Computed values

With PBEsol0, we obtain for GeHf2N4 (Pm, no. 6) a calculated direct band gap of 3.117 eV.
With MS2, we obtain for CoGePdSi (Pmm2, no. 25) (using the CoNiGeSi cell parameters) (remark: doubtful) an electron spin polarization in an energy window around EF of -36.07 %.
With DFT (PBEsol), we obtain for titanium orthosilicate (TiSiO4) (Cmmm, no. 65) (using the SnSiO4 cell parameters) (remark: without LO-TO splitting) a highest-frequency Γ mode without LO–TO splitting of 756 cm⁻¹.
Calculations on Ge2SSe (P4/mmm) with DFT (PBEsol) yield a ΔHf of -0.24 eV/atom.
With DFT (PBE), we obtain for Na2AuP (Cmcm) (-0.5% uniaxial strain along [001]) (remark: without LO-TO splitting) a highest-frequency Γ mode without LO–TO splitting of 331 cm⁻¹.
With PET-OMat-S (machine-learned potential), we obtain for Ba2HgTeO6 (Fm-3m) a G_VRH of 32.71 GPa, a Young's modulus (Voigt–Reuss–Hill average) of 88.71 GPa, an elastic stiffness constant C11 of 139.4 GPa, an elastic stiffness constant C12 of 84.36 GPa, an elastic stiffness constant C44 of 36.70 GPa and a Poisson's ratio (Hill) of 0.356.
With DFT (PBEsol), we obtain for ordered Zr0.5Ti0.5PdSn (P-4m2, no. 115) (pressurized to 2 GPa) a mean atomic volume of 19.8 A^3/atom.
With DFT (r2SCAN), we obtain for t-lanthanum vanadate ((100)-plane biaxial strain: +3%) an elastic strain energy of 21.44 meV atom⁻¹ and an average in-plane stress (tensile positive) of 7.238 GPa.
With SCAN, we obtain for Se5TaV (Pm, no. 6) (pressurized to 4 GPa) a net magnetization of 0.08 μB/atom.
With PET-OMat-S (machine-learned potential), we obtain for B8FeZn (C2/m, no. 12) a G_VRH of 105.7 GPa, a Young's modulus (Voigt–Reuss–Hill average) of 266.1 GPa, a Poisson's ratio (Hill) of 0.258, an aggregate compressional wave velocity VP of 8.758 km s⁻¹, a transverse sound velocity vt of the polycrystalline aggregate of 5.000 km s⁻¹ and an elastic Debye temperature θD of 821.8 K.
With revPBE+SOC, we obtain for HfMoSi (Pnma, no. 62) an average DOS within approximately ±0.4 eV of the Fermi level of 0.429 states/eV per atom.
Calculations on CHfMoN (R3m, no. 160) with DFT (PBEsol) yield an average DOS within approximately ±0.2 eV of the Fermi level of 0.368 states/eV per atom and a Fermi velocity averaged over the Fermi surface of 5.392 10⁵ m/s.